* Nb-W-Al compound NbW$_{6}$Al in C2/m, monoclinic: HSE06 density of states within about 0.4 eV of the Fermi level 0.461 states/eV per atom
* ZrTiSe3Te in Pm, neutral Te-on-Se antisite (site 4 of 6), 24-atom cell: HSE06+D3(BJ) density of states within about 0.4 eV of the Fermi level 0.178 states/eV per atom
* scandium copper silicide (ScCu$_{6}$Si$_{2}$) in P4/mmm, tetragonal: SG4 density of states within about 0.4 eV of the Fermi level 0.346 states/eV per atom
* Nb-Mo compound NbMo$_{7}$ in P4/mmm, tetragonal, Ti-on-Mo substitution (Ti$_\text{Mo}$) (site 1 of 4), 1 out of 28: GAM density of states within about 0.4 eV of the Fermi level 0.517 states/eV per atom
* palladium selenide (Pd$_{2}$Se$_{3}$) in R$\bar{3}$c, rhombohedral, S-on-Se substitution (S$_\text{Se}$), 1 out of 24: TM density of states within about 0.4 eV of the Fermi level 0.530 states/eV per atom
* Rh-Ni-Cu compound RhNiCu$_{6}$ in P4/mmm, tetragonal, neutral H interstitial (H$_\text{i}$), calculated in a cell of 32 atoms: r²SCAN+SOC density of states within about 0.4 eV of the Fermi level 0.693 states/eV per atom
* HfRuRhIn in F-43m: LDA density of states within about 0.4 eV of the Fermi level 0.205 states/eV per atom
* Pd2Au3In in Fddd, Ga substituting for In, 25% Ga: HSE06 density of states within about 0.4 eV of the Fermi level 0.273 states/eV per atom
* Pd-Ag compound Pd$_{2}$Ag$_{5}$ in P$\bar{1}$, triclinic, neutral Ag monovacancy (V$_\text{Ag}$) (next to 6 Ag and 6 Pd), calculated in a cell of 28 atoms: HSE06 density of states within about 0.4 eV of the Fermi level 0.216 states/eV per atom
* Ta-Mo-Cu-Al compound TaMoCuAl$_{8}$ in Cm, monoclinic, neutral Al monovacancy (V$_\text{Al}$) (next to 8 Al, 1 Mo and 3 Ta), calculated in a cell of 33 atoms: HSE06 density of states within about 0.4 eV of the Fermi level 0.236 states/eV per atom
* scandium iridium germanide (Sc$_{4}$Ir$_{7}$Ge$_{6}$) in Im$\bar{3}$m, cubic, Ag-on-Ir substitution (Ag$_\text{Ir}$) (6-fold site), dopant: Ag, 14.3%: LDA density of states within about 0.4 eV of the Fermi level 0.421 states/eV per atom
* Mn-Fe-Co compound Mn$_{2}$FeCo in I$\bar{4}$m2, tetragonal, neutral Mn monovacancy (V$_\text{Mn}$) (site 2 of 2), calculated in a cell of 32 atoms: BEEF-vdW (remark: doubtful) density of states within about 0.4 eV of the Fermi level 1.169 states/eV per atom, spin polarisation near the Fermi level 6.38 %, net spin moment of the cell 8.956 μB, largest spin moment on one atom 2.050 μB